Computed values

Q: What does r2SCAN give for Hf2Ta2Pd (space group I4/mmm)?
A: The width of hyperbolic range is 0.00 eV and the mean interband ε2 from 800 to 2500 nm is 46.

Task: estimate the r2SCAN result for orthorhombic Nb2RuZr (space group Immm).
Answer: width of hyperbolic range 0.00 eV and mean interband ε2 from 800 to 2500 nm 34

Task: estimate the r2SCAN result for LuPdIn (space group P-62m).
Answer: width of hyperbolic range 0.00 eV and mean interband ε2 from 800 to 2500 nm 28

Q: What does r2SCAN give for La3InGa2 (space group P4/mmm)?
A: The width of hyperbolic range is 0.00 eV and the mean interband ε2 from 800 to 2500 nm is 42.

Q: What does r2SCAN give for tetragonal AgGa7La2 (space group P4mm)?
A: The width of hyperbolic range is 0.00 eV and the mean interband ε2 from 800 to 2500 nm is 50.

Task: estimate the r2SCAN result for orthorhombic IrRhSr (space group Imma).
Answer: width of hyperbolic range 0.00 eV and mean interband ε2 from 800 to 2500 nm 53

Q: What does r2SCAN give for orthorhombic GaPd2Pt7Sb2 (space group Cmmm)?
A: The width of hyperbolic range is 0.00 eV and the mean interband ε2 from 800 to 2500 nm is 41.

Task: estimate the r2SCAN result for rhombohedral GeMn2Ni3 (space group R-3m).
Answer: width of hyperbolic range 0.00 eV and mean interband ε2 from 800 to 2500 nm 44

Task: estimate the r2SCAN result for trigonal C3Ge2N3Zr8 (space group P-3m1).
Answer: width of hyperbolic range 0.00 eV and mean interband ε2 from 800 to 2500 nm 39

Task: estimate the r2SCAN result for trigonal ordered ZrAs0.75P0.25 (space group P-3m1).
Answer: width of hyperbolic range 0.00 eV and mean interband ε2 from 800 to 2500 nm 34

Task: estimate the r2SCAN result for tetragonal Cu2ScZn4 (space group I4/mmm).
Answer: width of hyperbolic range 0.00 eV and mean interband ε2 from 800 to 2500 nm 34

Task: estimate the r2SCAN result for SrRhInSn (space group R3m).
Answer: width of hyperbolic range 0.00 eV and mean interband ε2 from 800 to 2500 nm 21

Q: What does r2SCAN give for orthorhombic Au5Sr6 (space group Immm)?
A: The width of hyperbolic range is 0.00 eV and the mean interband ε2 from 800 to 2500 nm is 27.

Task: estimate the r2SCAN result for YPd5Al7 (space group Imm2).
Answer: width of hyperbolic range 0.00 eV and mean interband ε2 from 800 to 2500 nm 53

Q: What does r2SCAN give for tetragonal Pt4Sc5Sn (space group P4/mmm)?
A: The width of hyperbolic range is 0.00 eV and the mean interband ε2 from 800 to 2500 nm is 34.

Task: estimate the r2SCAN result for orthorhombic LaMg10Zn2 (space group Fmmm).
Answer: width of hyperbolic range 0.00 eV and mean interband ε2 from 800 to 2500 nm 63

Q: What does r2SCAN give for tetragonal Ir4PdY5 (space group P4/mmm)?
A: The width of hyperbolic range is 0.00 eV and the mean interband ε2 from 800 to 2500 nm is 46.

Task: estimate the r2SCAN result for orthorhombic AgCaIn6 (space group Cmmm).
Answer: width of hyperbolic range 0.00 eV and mean interband ε2 from 800 to 2500 nm 73

Task: estimate the r2SCAN result for TiTa14Nb (space group Cmmm).
Answer: width of hyperbolic range 0.00 eV and mean interband ε2 from 800 to 2500 nm 16

Q: What does r2SCAN give for hexagonal AlAuCuMg3Y3 (space group P-6)?
A: The width of hyperbolic range is 0.00 eV and the mean interband ε2 from 800 to 2500 nm is 38.

Task: estimate the r2SCAN result for tetragonal AuCoNbZn (space group P4mm).
Answer: width of hyperbolic range 0.00 eV and mean interband ε2 from 800 to 2500 nm 37

Task: estimate the r2SCAN result for monoclinic Ag3Ca2Ga (space group Cm).
Answer: width of hyperbolic range 0.00 eV and mean interband ε2 from 800 to 2500 nm 44

Task: estimate the r2SCAN result for orthorhombic Ag3CaIn3Y2 (space group Amm2).
Answer: width of hyperbolic range 0.00 eV and mean interband ε2 from 800 to 2500 nm 36

Q: What does r2SCAN give for orthorhombic Ga2Sn2Y5 (space group Cmce)?
A: The width of hyperbolic range is 0.00 eV and the mean interband ε2 from 800 to 2500 nm is 34.